Calculated properties

Calculations on rhombohedral SnAuAg (R3m) with PET-MAD-S 1.6 (machine-learned potential) yield an elastic stiffness coefficient c44 of 28.68 GPa, a Poisson's ratio from the Hill-averaged bulk and shear moduli of 0.403, a longitudinal wave velocity of the polycrystalline aggregate of 2.872 km s⁻¹, an isotropic aggregate VS of 1.159 km s⁻¹ and a ΘD (elastic) of 143.0 K.